Calculated properties

PBEsol run on IrNTi₂ in R3̄m, no. 166 (remark: doubtful) finished: free-carrier plasma energy in the c direction = 3.251 eV
r²SCAN run on Cu₂MgTi in P4/mmm, no. 123 finished: free-carrier plasma energy in the c direction = 4.817 eV, orientationally averaged ρλ figure of merit = 11.99 10⁻¹⁶ Ω m², resistivity–mean free path product in the basal plane = 11.94 10⁻¹⁶ Ω m², (ρλ)_c = 12.09 10⁻¹⁶ Ω m²